First-principles data

Calculations on the (10-10) surface of Ba3Bi2TeO9 (P-3c1) (ending in O over BaBi) with r²SCAN yield an outer atoms move out from slab middle (O) of -0.26 Å.
Calculations on Nd on Ga's site in BaNdGaO4 (P212121) with r2SCAN with HSE06 band edges (remark: 4f levels left out) yield a transition level above valence band (+1/0) of 0.92 eV, a transition level below conduction band (+1/0) of 4.55 eV, a transition level above valence band (0/-2) of 4.40 eV and a transition level below conduction band (0/-2) of 1.07 eV.
With r2SCAN with HSE06 band edges, we obtain for C on N's site in Ba4TiN4 (P-1) (site 2i at 0.08 0.64 0.14) an emission width at 300 K (hole capture at charge -1) of 0.35 eV.
Calculations on the (100) CuC<sub>4</sub>N<sub>2</sub>H<sub>4</sub>Cl<sub>2</sub> surface (C2/m, no. 12) (terminated by 2 H over Cl, from the bulk band edges) with HSE06 yield an ionization energy of 7.0 eV.
Calculations on the (110) La<sub>6</sub>Mg<sub>23</sub>Sb surface (Fm-3m, no. 225) (terminated by half a layer of Mg over 2 La and, on the other side, terminated by half a layer of Mg over La<sub>2</sub>Mg<sub>11</sub>Sb) with r²SCAN yield a mean surface energy of 0.92 J/m² and a mean tensile surface stress averaged over directions of 0.5 N/m.
With r²SCAN, we obtain for the (001) surface of ScCoP (Pnma) (ending in Sc over P) a tensile surface stress averaged over directions of 2.1 N/m.
Calculations on V on Y's site in scheelite-type YVO4 (I41/a) with r2SCAN with HSE06 band edges yield a unpaired electrons (charge +2) of 0.00, a unpaired electrons (charge +1) of 1, a unpaired electrons (charge 0) of 2 and a unpaired electrons (charge -1) of 3.
Calculations on the (10-14) rhombohedral SbI<sub>3</sub> surface (terminated by half a layer of I over SbI<sub>2</sub>, from the bulk band edges) with r2SCAN+rVV10 yield an electron affinity of 3.9 eV.
Calculations on the (N<sub>O</sub>–N<sub>O</sub>) defect complex in A-La<sub>2</sub>O<sub>3</sub> with HSE06 (remark: the host may rearrange around N_O–N_O(+8); N_O–N_O(+8) may not be converged; a level of N_O–N_O may be missing) yield a net spin moment (charge +8) of 0 μB.
Calculations on O on Sb's site in GaAlSb2 (I-42d) with r2SCAN+rVV10 with HSE06 band edges (remark: further charges may be stable) yield a transition level above valence band (+1/-1) of 0.49 eV, a transition level below conduction band (+1/-1) of 0.93 eV, a transition level above valence band (-1/-2) of 1.08 eV, a transition level below conduction band (-1/-2) of 0.33 eV, a transition level above valence band (-2/-3) of 1.33 eV and a transition level below conduction band (-2/-3) of 0.09 eV.
Calculations on the (Cl<sub>O</sub>–Mg<sub>Zr</sub>) defect complex in m-ZrO<sub>2</sub> with HSE06 (remark: the host may rearrange around Cl_O–Mg_Zr(+1)) yield a binding energy (positive if they attract) (Cl_O(+1) + Mg_Zr(0) → Cl_O–Mg_Zr(+1)) of 1.33 eV.
Calculations on Gd2SnI2 (P-3m1) with r2SCAN+rVV10 yield an exfoliation energy of 12.9 meV/Å², an exfoliation energy of 43 meV/atom and an exfoliation energy from a better stacking of 13.3 meV/Å².
Calculations on H<sub>i</sub> in AlTaO<sub>4</sub> (Pbcn, no. 60) with DD-RSH-CAM (remark: further charges may be stable) yield a transition level above valence band (+1/0) of 5.43 eV, a transition level below conduction band (+1/0) of 0.74 eV, a transition level above valence band (0/-1) of 6.17 eV and a transition level below conduction band (0/-1) of 0.00 eV.
Calculations on C<sub>N</sub> in β-Si<sub>3</sub>N<sub>4</sub> (2c site (1/3, 2/3, 0.25)) with r2SCAN with HSE06 band edges yield a zero phonon line (electron capture at charge 0) of 3.13 eV, a relaxation energy (electron capture at charge 0) of 0.81 eV, a mean phonon energy (electron capture at charge 0) of 92 meV, a lower bound on the Huang Rhys factor (electron capture at charge 0) of 8.9, a classical barrier to nonradiative capture (electron capture at charge 0) of 1.65 eV and an emission peak if radiative (electron capture at charge 0) of 2.32 eV.
With r²SCAN, we obtain for La on Al's site next to a vacancy of Al in alpha-Al2O3 (R-3c) (remark: La_Al–v_Al can rearrange into a lower defect) a metastable transition level above valence band (-1/-2) of 1.49 eV.
With HSE06, we obtain for As on In's site in zinc-blende InP (F-43m) (remark: shallow levels aren't counted) a highest stable charge of 2 e and a lowest stable charge of 0 e.
With r2SCAN+rVV10 with HSE06 band edges, we obtain for Mg on Al's site in GaAl2Sb3 (Cc) (site 4a at 0.0 0.42 1.0, in the growth that favours it most) a formation energy with Fermi level in mid gap of 0.18 eV.
With r²SCAN, we obtain for the (100) CsTbP<sub>4</sub>O<sub>12</sub> surface (P2<sub>1</sub>, no. 4) (terminated by O over O and P) (remark: 4f levels left out) a filled surface states above valence top of 0.93 eV and a tensile surface stress averaged over directions of 0.8 N/m.
Calculations on Sr on Si's site in 4H-SiC (P63mc) (site 2a at 0 0 0) with DD-RSH-CAM yield a transition level above valence band (+2/+1) of 0.55 eV, a transition level below conduction band (+2/+1) of 2.81 eV, a transition level above valence band (+1/0) of 1.01 eV, a transition level below conduction band (+1/0) of 2.35 eV, a transition level above valence band (0/-1) of 1.41 eV and a transition level below conduction band (0/-1) of 1.95 eV.
Calculations on the (10-10) β-CuI surface (P6<sub>3</sub>mc, no. 186) (terminated by CuI over CuI) with r2SCAN+rVV10 yield a surface energy of 0.3 J/m².
With r2SCAN with HSE06 band edges, we obtain for F<sub>O</sub> in α-CaSiO<sub>3</sub> (C2/c, no. 15) (crystallographic site 8f, atomic coordinates (0.15, 0.15, 0.19)) a zero phonon line (hole capture at charge -1) of 4.50 eV, a relaxation energy (hole capture at charge -1) of 2.13 eV, a mean phonon energy (hole capture at charge -1) of 62 meV, a lower bound on the Huang Rhys factor (hole capture at charge -1) of 34.1, a classical barrier to nonradiative capture (hole capture at charge -1) of 0.66 eV and an emission peak if radiative (hole capture at charge -1) of 2.37 eV.
With r²SCAN, we obtain for the (11-1) surface of Ag4MnGe2S7 (Cc) (ending in S over Ag) a mean surface energy of 0.30 J/m² and a mean tensile surface stress averaged over directions of -0.1 N/m.
With r²SCAN, we obtain for the (10-10) surface of Ba3FeN3 (P63/m) (ending in Ba over N) a tensile surface stress averaged over directions of 0.8 N/m.
With r²SCAN, we obtain for the (201) Nb<sub>4</sub>O<sub>5</sub> surface (P4<sub>2</sub>/nmc, no. 137) (terminated by 2 O over O, 2 O and Nb, from the bulk band edges) an ionization energy of 4.1 eV.
With r2SCAN with HSE06 band edges, we obtain for V<sub>Ge</sub> in BaGe<sub>4</sub>O<sub>9</sub> (P321, no. 150) (6g site at (0.15, 0.66, 0.59)) a transition level above valence band (-3/-4) of 3.55 eV and a transition level below conduction band (-3/-4) of 1.65 eV.
With r2SCAN with HSE06 band edges, we obtain for V<sub>O</sub> in dolomite-type MgSn(BO<sub>3</sub>)<sub>2</sub> (in the growth environment that most promotes this defect) (remark: further charges may be stable) a formation energy with Fermi level in mid gap of 2.75 eV.
With r2SCAN+rVV10 with HSE06 band edges, we obtain for Br<sub>Se</sub> in CuP<sub>2</sub>Se (Pbca, no. 61) (remark: further charges may be stable) a unpaired electrons (charge 0) of 1 and a unpaired electrons (charge -1) of 0.00.
With r2SCAN+rVV10, we obtain for In2Se5 (Cc) a nearest neighbours (Se–Se) of 2.38 Å and a nearest neighbours (In–Se) of 2.55 Å.
With HSE06, we obtain for the (C<sub>N</sub>–Zr<sub>Al</sub>) defect complex in AlN (remark: C_N–Zr_Al(+4) may not be converged; another spin is within 0.1 eV) a net spin moment (charge +4) of 0 μB.
With DD-RSH-CAM, we obtain for Sn<sub>Bi</sub> in BiCuO<sub>2</sub> (P2<sub>1</sub>/m, no. 11) a transition level above valence band (+1/0) of 1.55 eV, a transition level below conduction band (+1/0) of 0.92 eV, a transition level above valence band (0/-1) of 1.88 eV and a transition level below conduction band (0/-1) of 0.59 eV.
With r²SCAN, we obtain for a randomly mixed alloy of Ta<sub>0.5</sub>Ti<sub>0.5</sub>C (Fm-3m, no. 225) a mean nearest neighbour distances (Ti–C) of 2.19 Å and a mean nearest neighbour distances (Ta–C) of 2.21 Å.
Calculations on the (010) surface of NaNb6O15F (Amm2) (ending in Nb2O3 over O) with r²SCAN yield a filled surface states above valence top of 0.63 eV and a tensile surface stress averaged over directions of 3.6 N/m.